When tetragonal Ti2V2Ni in I4/mmm is calculated with phonons alone in r2SCAN, at 300 K, the electron MFP at 300 K (r²SCAN, incl. SOC correction if any) is 2.4 nm and the ρph(300 K) from r2SCAN with any SOC correction is 37.78 uOhm cm.